With HSEsol, we obtain for copper iron rhodium fluoride (CuFeRh2F12) (space group P-1, triclinic) (remark: doubtful: the gap is so narrow that the bands may be crossed or inverted) a calculated band gap of 0.1 eV.
With PBE0, we obtain for rubidium potassium manganese fluoride (RbK2Mn2F7) (space group I4/mmm, tetragonal) (remark: not the ground state) a calculated band gap of 4.8 eV.
Calculations on a sheet of BiSbS3 with revTPSS yield a calculated band gap of 1.3 eV.
With r²SCAN, we obtain for iron indium gallium oxide (FeInGaO4) (space group R3m, rhombohedral) (remark: not the ground state) a calculated band gap of 0.0 eV.
Calculations on vanadium niobium oxide (VNbO4) (space group Cmmm, orthorhombic) (under 10 GPa) with AM05+U yield a calculated band gap of 0.0 eV.
With LDA, we obtain for titanium tantalum silicide (TiTaSi2) (space group Immm, orthorhombic) (ε_biax = +3% in the (010) plane, all other strains zero) a calculated band gap of 0.0 eV.
Calculations on TiTa (space group Cmmm) (+1.2% uniaxial strain along [100]) with PBEsol+SOC yield a calculated band gap of 0.0 eV.
Calculations on perovskite KMgF3 with LAK yield a calculated band gap of 8.3 eV.
With PBE, we obtain for hafnium zirconium nitride (HfZr7N8) (space group C2/m, monoclinic) (-2.25% biaxial strain parallel to (001)) a calculated band gap of 0.0 eV.
With SCAN, we obtain for La2AsO2 (space group I4/mmm, tetragonal) a calculated band gap of 0.0 eV.
Calculations on gallium aluminum nitride (GaAlN2) (space group P3m1, trigonal) with LDA yield a calculated band gap of 2.9 eV.
With HSE06, we obtain for potassium telluride (K2Te) (space group Fm-3m, cubic) (under 2 GPa) a calculated band gap of 3.1 eV.
Calculations on Li2CuClBr2 (space group P3m1) with HSE06 yield a calculated band gap of 3.6 eV.
Calculations on lead chloride (PbCl2) (space group Fm-3m, cubic) with GW (G0W0 from PBE) yield a calculated band gap of 4.8 eV. When PbCl2 (orthorhombic, Pnma) is measured, the band gap is 4.86 eV (5 K, from n=1 and n=2 excitons, assumed hydrogenic, exciton series).
Calculations on CdSnSSe (space group P4/mmm, tetragonal) with HSE06 yield a calculated band gap of 0.0 eV.
With PBE, we obtain for Co3Ge2S2 (space group R-3m, rhombohedral) a calculated band gap of 0.0 eV.
Calculations on VSiC2 (space group P3m1) (on the lattice of MoSiC2) with RPBE yield a calculated band gap of 0.0 eV.
With PBE, we obtain for CaSrTi2O6 (space group Pmm2) (-0.5% biaxial strain in the (001) plane) a calculated band gap of 2.1 eV.
Calculations on a nanosheet of Ga2SeS with HSE06@PBE yield a calculated band gap of 3.2 eV.
Calculations on hafnium titanium oxide (HfTi3O8) (space group P-4m2, tetragonal) with PBEsol yield a calculated band gap of 2.3 eV.
Calculations on As4O4SeTe (space group C2/m, monoclinic) with optB88-vdW (remark: doubtful: the gap is so narrow that the bands may be crossed or inverted) yield a calculated band gap of 0.1 eV.
Calculations on strontium titanium manganese oxide (Sr2TiMnO6) (space group P4/mmm, tetragonal) (P4/mmm atomic arrangement with 33% mixed pairs) with LDA yield a calculated band gap of 0.0 eV.
Calculations on Ge3Si (space group R3m) with PBEsol yield a calculated band gap of 0.3 eV.
With HSE06, we obtain for potassium tantalum niobium oxide (K2TaNbO6) (space group Fm-3m, cubic) a calculated band gap of 3.1 eV. Experiment gives KTa0.5Nb0.5O3 (alloy) a band gap of 3.6 eV.
Calculations on indium gallium selenide (InGaSe2) (space group P3m1, trigonal) with LDA yield a calculated band gap of 0.3 eV.
With HSE06, we obtain for rutile-type CaBr2 a calculated band gap of 5.7 eV.
Calculations on Sr2SbVO6 (space group P4/mmm) with revPBE yield a calculated band gap of 0.0 eV.
Calculations on PbF2 (space group Fm-3m) with LDA yield a calculated band gap of 4.2 eV. In the lab, it shows a band gap of 5.0 eV (CaF2 type, approximate).
Calculations on hafnium cobalt iridium antimonide (Hf4CoIr3Sb4) (space group P-43m, cubic) (-3% [111] uniaxial strain) with r²SCAN yield a calculated band gap of 1.1 eV.
Calculations on Zr12MnCoTe4 (space group P-62m) (+1% biaxial strain in the (0001) plane) with PBE yield a calculated band gap of 0.0 eV.
With HSEsol, we obtain for a nanosheet of tin selenide (SnSe) a calculated band gap of 2.9 eV.
Calculations on hafnium zirconium oxide (HfZrO4) (space group P2_1, monoclinic) (ε_biax = +3.6% in the (010) plane, all other strains zero) with PBE0@PBE yield a calculated band gap of 6.5 eV.